Calculated properties

Task: estimate the r2SCAN-L result for ZnCaP (space group C2/m) (remark: doubtful: it includes the strain energy of another functional's geometry).
Answer: formation energy -0.86 eV per atom

Task: estimate the PET-OMat-S (machine-learned potential) result for K2PdNiH6 (space group P-3m1).
Answer: formation energy -0.22 eV per atom

Q: What does MS-B86bl give for Au6Pd2Ta (space group C2/m) (remark: doubtful: it includes the strain energy of another functional's geometry)?
A: The formation energy is -0.16 eV per atom.

Q: What does PET-MAD-S 1.6 (machine-learned potential) give for Cs2Ca2H2Cl3F (space group Fmmm)?
A: The formation energy is -2.09 eV per atom.

Task: estimate the PET-OMat-S (machine-learned potential) result for NbTa2Se12I (space group P-42_1c).
Answer: formation energy -0.56 eV per atom

Task: estimate the DFT-LDA result for VIr2 (space group I41/amd) (remark: doubtful: it includes the strain energy of another functional's geometry).
Answer: formation energy -0.49 eV per atom

Task: estimate the BEEF-vdW result for AlIn2PSbAs (space group Pm) (remark: doubtful: it includes the strain energy of another functional's geometry).
Answer: formation energy -0.20 eV per atom

Q: What does MACE-MPA-0 (machine-learned potential) give for PdNi5Co6Fe4 (space group P1)?
A: The formation energy is 0.04 eV per atom.

Task: estimate the r2SCAN meta-GGA result for Sn2Zn6Sc6Si (space group C2/m).
Answer: formation energy -0.48 eV per atom

Q: What does DFT (PBEsol) give for avogadrite (KBF4)?
A: The formation energy is -3.05 eV per atom.
When it is measured, the formation enthalpy is -1881.5 kJ/mol (298 K).

Q: What does r2SCAN meta-GGA give for Ag2SnS2Te (space group Cmc21) (remark: doubtful: it includes the strain energy of another functional's geometry)?
A: The formation energy is -0.25 eV per atom.

Q: What does MS-PBEl give for a freestanding sheet of AlAsSiS (space group P3m1) (1L nanosheet) (remark: doubtful: it includes the strain energy of another functional's geometry)?
A: The formation energy is -0.52 eV per atom.